DFT results

MgMnPd6 (I4mm) / PET-OMat-S (machine-learned potential) (remark: without LO-TO splitting) / highest-frequency Γ mode without LO–TO splitting 247 cm-1
CaY8 (I4/mmm) / PET-MAD-S 1.6 (machine-learned potential) (remark: without LO-TO splitting) / highest-frequency Γ mode without LO–TO splitting 164 cm-1
RuCo2CuAl4 (I4/mmm) / PBEsol (remark: without LO-TO splitting) / highest-frequency Γ mode without LO–TO splitting 392 cm-1
CoCu4 (R-3m) / PBEsol (remark: without LO-TO splitting) / highest-frequency Γ mode without LO–TO splitting 273 cm-1
HfZr2TiN2 (Amm2) / MACE-MPA-0 (machine-learned potential) (remark: without LO-TO splitting) / highest-frequency Γ mode without LO–TO splitting 501 cm-1
InGa4NAs4 (Cm) / PBEsol (remark: without LO-TO splitting) / highest-frequency Γ mode without LO–TO splitting 551 cm-1
CoRhF6 (R-3) / PBEsol (remark: without LO-TO splitting) / highest-frequency Γ mode without LO–TO splitting 545 cm-1
InAlSe2 (I4/mcm) / PBEsol (remark: without LO-TO splitting) / highest-frequency Γ mode without LO–TO splitting 424 cm-1
Ni2AgAl3 (P4/mmm) / MACE-MPA-0 (machine-learned potential) (remark: without LO-TO splitting) / highest-frequency Γ mode without LO–TO splitting 321 cm-1
TaRuCoZn (F-43m) / SevenNet-0 (machine-learned potential) (remark: without LO-TO splitting) / highest-frequency Γ mode without LO–TO splitting 176 cm-1
NiAgCu4 (P-3m1) / EAM (force field) (remark: without LO-TO splitting) / highest-frequency Γ mode without LO–TO splitting 275 cm-1
RuIr2Co (P4/mmm) / MACE-MPA-0 (machine-learned potential) (remark: without LO-TO splitting) / highest-frequency Γ mode without LO–TO splitting 241 cm-1
Mg5VO6 (C2/m) / PBEsol (remark: without LO-TO splitting) / highest-frequency Γ mode without LO–TO splitting 559 cm-1
SrMgLaIn (P4mm) / PBEsol (remark: without LO-TO splitting) / highest-frequency Γ mode without LO–TO splitting 176 cm-1
Mg3PdIn (C2/m) / SevenNet-l3i5 (machine-learned potential) (remark: without LO-TO splitting) / highest-frequency Γ mode without LO–TO splitting 254 cm-1
Hf4MoPd (P4/mmm) / PBEsol (remark: without LO-TO splitting) / highest-frequency Γ mode without LO–TO splitting 169 cm-1
In2AlAs3 (P-3m1) / MACE-MPA-0 (machine-learned potential) (remark: without LO-TO splitting) / highest-frequency Γ mode without LO–TO splitting 192 cm-1
La4PdZn (P4/mcc) / PBEsol (remark: without LO-TO splitting) / highest-frequency Γ mode without LO–TO splitting 133 cm-1
Zn2SnGeAs4 (I-4) / PBEsol (remark: without LO-TO splitting) / highest-frequency Γ mode without LO–TO splitting 255 cm-1
YCuOSe (P4/nmm) / SevenNet-0 (machine-learned potential) (remark: without LO-TO splitting) / highest-frequency Γ mode without LO–TO splitting 486 cm-1
CaPdPtGe2 (I-4m2) / PBEsol (remark: without LO-TO splitting) / highest-frequency Γ mode without LO–TO splitting 244 cm-1
Hf3NbC2Si2 (P3m1) / PET-OMat-S (machine-learned potential) (remark: without LO-TO splitting) / highest-frequency Γ mode without LO–TO splitting 601 cm-1
W3MoC4 (P-6m2) / PET-OMAD-S (machine-learned potential) (remark: without LO-TO splitting) / highest-frequency Γ mode without LO–TO splitting 758 cm-1
Mg2Zn3S4Se (Imm2) / MACE-MPA-0+D3(BJ) (machine-learned potential) (remark: without LO-TO splitting) / highest-frequency Γ mode without LO–TO splitting 395 cm-1
HfSe5 (Cmcm) / BEEF-vdW (remark: without LO-TO splitting) / highest-frequency Γ mode without LO–TO splitting 286 cm-1
W3GeSi5 (I4mm) / PET-MAD-S 1.6 (machine-learned potential) (remark: without LO-TO splitting) / highest-frequency Γ mode without LO–TO splitting 446 cm-1
BaAgBiTe3 (P21/m) / PBEsol (remark: without LO-TO splitting) / highest-frequency Γ mode without LO–TO splitting 127 cm-1
In2GeSTe2 (P3m1) / PET-OMAD-S (machine-learned potential) (remark: without LO-TO splitting) / highest-frequency Γ mode without LO–TO splitting 175 cm-1
La6Ag5Al (Cmmm) / PBEsol (remark: without LO-TO splitting) / highest-frequency Γ mode without LO–TO splitting 199 cm-1
Zr2Ni2Ag (P4/mbm) / PET-OMat-S (machine-learned potential) (remark: without LO-TO splitting) / highest-frequency Γ mode without LO–TO splitting 239 cm-1
Ca2Cu2Si (C2/c) / PET-OMat-S (machine-learned potential) (remark: without LO-TO splitting) / highest-frequency Γ mode without LO–TO splitting 276 cm-1
Cs2NaTiCl6 (Fm-3m) / PBEsol (remark: without LO-TO splitting) / highest-frequency Γ mode without LO–TO splitting 301 cm-1